Computed values

melt-quenched amorphous InGaZnO$_4$ (quench rate 270 K/ps), Zn atom (bonded to 4 O; 2.93 Å from the defect) at an O vacancy with one H 4.6 Å away (charge +1; as H on metal; the missing O was bonded to 1 In and 3 Zn; the metals nearest to the vacant site are Zn at 1.9 Å, Zn at 2.3 Å, In at 2.6 Å, Zn at 2.9 Å and Ga at 3.2 Å)
functional: r2SCAN meta-GGA
remark: not checked against measurements; a learned potential made the glass; includes a lasting rearrangement of the glass; without the cell's charged background, about 0.2 eV higher per unit of positive charge; with the core hole its sign may differ
initial-state ΔBE(Zn 1s) vs. the Zn mean in the defect-free film: 0.34 eV
ΔE$_B$(Zn 1s, initial state) with respect to the same site in the defect-free cell: 0.00 eV

Si(OEt)4 adsorbed on amorphous HfO2 with 6.7 F per nm², not dissociated, surface concentration 0.84E14 cm-2
functional: RPBE-D3//r²SCAN+rVV10
remark: not checked against measurements; one small patch, and a learned potential made the glass; the surface is metastable, as it has a lower form
binding energy to the surface (negative if bound): -1.87 eV

second intermediate in the aqueous oxidation of the Si-H bond of SiF3-H by H2O2 with F⁻, 3 further explicit waters, etchant at 1 mol/L, its parts already together, multistep oxidation; at this point: adduct
functional: ωB97M-V/SMD//B3LYP-D4
Wiberg bond index of the Si–H bond to the leaving group: 0.78
intrinsic atomic orbital partial charge on the central silicon atom: 1.71 e
leaving-hydrogen IAO charge: -0.30 e

hexagonal wurtzite-phase CdS, space group P6₃mc (No. 186), with I on 6.25% of the S sites (1.2×10^21 cm^-3), ordered neutral dopants, r2SCAN+rVV10 lattice parameters of the pristine host, spin-orbit coupling neglected
functional: LAK on r²SCAN geometries
remark: not checked against measurements
number of conduction-band electrons per donor: 1

TiSi2 (space group Fddd), free-standing 0.87 nm thick (111) film, with a the shortest axis and c the longest, 14 atomic layers, both faces Si-terminated and cut 0.28 Å above the next Si layer, with 4.4 H atoms/nm² adsorbed in an ordered layer on the top face
functional: RPBE on rescaled r²SCAN geometries
remark: this method missed its lab check on elements' work functions
average work function of the top and bottom surfaces: 4.68 eV

Pca2₁ Hf$_{0.5}$Zr$_{0.5}$O$_2$ with 3.12% Ba on cation sites, compensated by vacancies on 1.56% of O sites, biaxially strained (+3%) (111) film, single Zr$_{16}$Hf$_{15}$BaO$_{63}$ SQS, coherent polarization reversal, O-crossing path through Pbcm (cation planes traversed)
functional: HSE06 on r²SCAN+rVV10 geometries
remark: not checked against measurements
switching barrier E$_b$: 189.1 meV per formula unit

inward diffusion of O at the stepped Ir(211) surface, the most weakly bound atom of an adsorbed layer of 15.1 O atoms/nm² (11 per cell), with the others left on the surface, from its most stable site on the surface to that up to 2.15 Å deep
functional: BEEF-vdW on rescaled rev-vdW-DF2 geometries
remark: not checked against measurements
zero-point-exclusive overall barrier height: 2.20 eV

bare Mo(110), one impact of a neutral 75 eV Ar atom, incident along the normal, aimed at a point 0.1 Å from the highest Mo atom, on a line that passes 0.10 Å from Mo at the top and 1.47 Å from Mo 2.1 Å below the top, slab at 0 K
functional: r²SCAN molecular dynamics
remark: one trajectory, not a mean
maximum depth d$_{max}$ of Ar below the topmost host atom (negative above it): -1.09 Å
shortest distance reached between the projectile and any molybdenum atom: 1.23 Å
peak recoil kinetic energy of any single Mo atom in the slab: 54.37 eV

4H-SiC, As–Be defect pair ($\mathrm{As_{Si}}$–$\mathrm{Be_{Si}}$), 4H polytype, charge 0, spin 1/2, on the hexagonal site of Si and the quasi-cubic site of Si, about C1 symmetry, nucleus: As with 4 C at 1.89 to 1.94 Å, part of the defect, 4.51 Å from the atom with the most spin
functional: DD-PBE0 on HSE06 geometries
remark: the isotropic part lacks core polarization
⁷⁵As isotropic hfcc: 0.35 MHz
⁷⁵As anisotropic hyperfine constant b (A∥ = a + 2b): 1.33 MHz

vacuum-separated ZrO$_2$ (-111) slab containing 6 cation layers and constructed from the monoclinic structure (space group P21/c), 2×1, no adsorbates, 2 Al_Zr + 1 V_O / 89 Å², dopants mid-film
functional: r²SCAN+rVV10
remark: not checked against measurements
effective coordination number averaged over Al sites: 4.85
mean distance from Al to its bonded neighbours: 1.893 Å
average atoms-in-molecules (AIM) charge on aluminum: 2.50 e
d$_{min}$(Al–Al): 2.89 Å
nearest oxygen vacancy–aluminum distance: 2.28 Å
average change in host bond vectors far from the dopant sites: 0.04 Å

Nb$_2$N (space group P-31m), Ti diffusion via vacancies, replacing niobium, with a niobium-site vacancy as its partner
functional: PBEsol on r²SCAN geometries
remark: not checked against measurements; activation energies built on it missed their lab check
migration barrier within the (001) plane: 3.17 eV
E$_m$ (3D), upper bound: 3.60 eV
highest saddle-point energy for solute jumps, relative to the most stable solute–vacancy pair: 2.78 eV

(101) surface of α-cristobalite SiO$_2$ with 4.9 Q³ silanols/nm², band of the scissor of NH2 bonded to Hf (one mode per cell) at the reacting site after the step O-HfBr3* + NH3 → O-HfBr2(NH2)* + HBr (earlier: HfBr4 binds at O-H and loses Br as HBr), cell area 1.6 nm²
functional: DFT (PBEsol)
remark: not checked against measurements; another conformer than in r2SCAN+rVV10; the product may have lower forms; rough, from few k-points
in-plane IR intensity per cell (x + y): 52 km/mol

gaseous Zr(GeH3)(NMe2)3, name: tris(dimethylamido)(germyl)zirconium
functional: ωB97X-D3(BJ)
q$_{Hirshfeld}$(Zr): 0.57 e
Hirshfeld charge on the germyl ligand: -0.27 e
charge per NMe2 ligand (Hirshfeld): -0.10 e

La$_2$Si$_2$O$_7$ glass, one triplet O2 molecule, site of lowest insertion energy in one supercell, nearest atom of the unperturbed glass 2.35 Å from its center, tightest contact O–O 2.45 Å
functional: r²SCAN on r²SCAN+rVV10 geometries
remark: not checked against measurements; a learned potential made the glass; the search can miss sites where the gas takes an electron or reacts
solution energy E$_{sol}$ (gas-phase reference, negative = bound): 0.60 eV

reaction Ru(EtCp)2(g) + AlH3(N(CH3)3)(g) → RuAl(s) + 3/2 CH3CCH(g) + 23/4 C2H4(g) + HCN(g)
functional: ωB97M(2) with measured sublimation enthalpies and rev-vdW-DF2's formation energy of the solid
remark: the same calculation in ωB97M-V missed its lab check
reaction enthalpy ΔH at T = 298 K: 6.17 eV

amorphous gallium zinc oxide with an atomic Ga:Zn ratio of 2:1, Zn atom (bonded to 4 O; 3.85 Å from the defect) at an O vacancy (charge +2; the missing O was bonded to 2 Ga and 1 Zn; nearest metals Zn at 1.9 Å, Ga at 2.5 Å, Ga at 2.8 Å, Ga at 2.8 Å and Ga at 3.2 Å)
functional: HSE06 on r²SCAN geometries
remark: such values missed their lab check; a learned potential made the glass
⁶⁷Zn quadrupole coupling constant (C_Q): -23.8 MHz

Pt (space group Fm-3m), Se_Pt at the unstable stacking fault along the 1/6[11-2] slip path on (111)
functional: PBEsol on r²SCAN geometries
remark: not checked against measurements; a lower structure may be missing
segregation energy at the site closest to the fault plane (negative = bound): -0.222 eV

[Cd(CH$_2$N$_5$)(OH)(H$_2$O)$_4$] (solvent: water), octahedral, singlet, ligand bound by 1 ring N; ligand, in any protonation state: 5-aminotetrazolate
functional: B3LYP-D4/C-PCM with 12 explicit outer waters
average distance between Cd and the coordinating ring N of the ligand: 2.286 Å
average Cd–O(hydroxide) bond length: 2.205 Å
average Cd–O distance to the coordinated water molecules: 2.429 Å
total number of HBs donated to the outer solvating waters: 7
number of H-bonds accepted by the solute from the outer waters: 6

α-AlF$_3$, Rh dopant on an Al site ($\mathrm{Rh_{Al}}$)
functional: HSE06 hybrid DFT
remark: this charge state isn't settled
nearest-neighbour Rh–F distance, charge state -1: 2.00 Å
Δr(Rh) from the lattice site, q = -1: 0.00 Å
nearest-neighbour Rh–F distance, charge state -2: 2.21 Å
Δr(Rh) from the lattice site, q = -2: 0.00 Å

AlN (space group F-43m), brittle cleavage parallel to the (111) crystallographic plane, complementary Al- and N-terminated surfaces, initial interplanar distance 1.89 Å at the cleavage plane
functional: r2SCAN meta-GGA
decohesion energy without relaxation at a separation of 1.4 Å beyond the equilibrium interplanar spacing: 6.307 J/m²
decohesion energy without relaxation at a separation of 1.9 Å beyond the equilibrium interplanar spacing: 7.480 J/m²
decohesion energy without relaxation at a separation of 2.6 Å beyond the equilibrium interplanar spacing: 8.026 J/m²
decohesion energy without relaxation at a separation of 3.6 Å beyond the equilibrium interplanar spacing: 8.183 J/m²

β-Si3N4(10-10) with 4.5 NH2 and 4.5 NH per nm², band of the rock of NH2 bonded to Si (4 modes per cell) at the reacting site before the step N-H* + Hf(NMe2)4 → N-Hf(NMe2)3* + HNMe2, 1.3 nm² cell
functional: DFT (PBEsol)
remark: not checked against measurements
out-of-plane IR intensity per cell: 0.5 km/mol

rocksalt MgO, Li–Li defect pair ($\mathrm{Li_{Mg}}$–$\mathrm{Li_{Mg}}$), charge 0, spin 1, about D2h symmetry, nucleus: O with 6 Mg at 2.10 to 2.17 Å, 2.77 Å from the atom with the most spin, mean of 2 alike
functional: HSE06 hybrid DFT
remark: HSE06, which gave the structure, may spread the hole too far
¹⁷O principal hyperfine coupling constant (smallest in magnitude): 3.08 MHz
¹⁷O principal hyperfine coupling constant (middle by magnitude): 3.10 MHz
¹⁷O A-tensor eigenvalue of largest magnitude: -26.5 MHz
A$_{iso}$^core(¹⁷O): 8.30 MHz

amorphous indium zinc oxide with an atomic In:Zn ratio of 1:1, Zn atom (bonded to 4 O; to 5 O without the defect; 2.29 Å from the defect) at an O vacancy (charge 0; the missing O was bonded to 1 In and 3 Zn; nearest metals In at 1.9 Å, Zn at 2.0 Å, Zn at 2.3 Å, Zn at 2.4 Å and In at 2.9 Å)
functional: r2SCAN meta-GGA
remark: not checked against measurements; a learned potential made the glass; it may ionize in a larger cell; with the core hole its sign may differ
initial-state ΔBE(Zn 1s) vs. the Zn mean in the defect-free film: 0.29 eV
ΔE$_B$(Zn 1s, initial state) with respect to the same site in the defect-free cell: 0.49 eV

reaction Ni(Me-amd)2* → Ni(CH3NC(CH3)NCH2)(Me-amd)* + H* on Al/Ni-terminated NiAl(110) precovered with 12.2 Al per nm², 1.64 nm² cell, Me-amd: N,N'-dimethylacetamidinate
functional: optB88-vdW//rev-vdW-DF2
remark: the same calculation in rev-vdW-DF2 missed its lab check on clean surfaces' barriers; the surface itself rearranges
transition-state energy referenced to the vapor-phase reactant: -3.21 eV